Simulation summary

hexagonal La2O3 [P-3m1]; PBEsol; static dielectric constant κ 27 [observed: static permittivity = 30 (approximate value)]
Na2CN2 [C2/m]; PBEsol; atomic volume 13 Å3/atom
half-Heusler AuPbSc; LDA; wavenumber of the lowest-lying optical phonon at the Brillouin zone centre (negative if imaginary) 140.9 cm-1
ordered Mg₁.₇₅Zn₀.₂₅Ge [P4̄3m]; HSE06 (remark: without LO-TO splitting); top zone-centre optical mode 332 cm-1
half-Heusler CoNbSn; HSE06; formation energy per atom -0.2 eV per atom
Au₂InSn₃ [P4̄m2]; PBEsol; c-axis resistivity scaling figure of merit (ρ0λ) 12.66 10⁻¹⁶ Ω m²
Ba₂Br₅SbSr₂ [Immm]; EV93; directionally averaged hole effective mass (harmonic mean) 0.722 m_e
GeO₄Ti [I4̄m2]; HSE06; theoretical Eg (direct) 4.284 eV
CaMg2PAs [Cm]; vdW-DF; atomic volume 24 Å3/atom
alpha-vanadium pentoxide [Pmmn], ε_[010] = +4.5%, uniaxial; HSE06 (remark: doubtful: it relaxed to a cell whose proportions differ from the given one's by over 8%); wavenumber of the lowest-lying optical phonon at the Brillouin zone centre (negative if imaginary) 65.25 cm-1
ordered MgS₀.₈Te₀.₂ [I4̄m2], (001) biaxial strain, ε∥ = +2.25%, ε⊥ = 0; HSE06 (remark: without LO-TO splitting); top zone-centre optical mode 370 cm-1
ZrGe (zirconium monogermanide) [F4̄3m]; HSE06; theoretical Eg (direct) 0.549 eV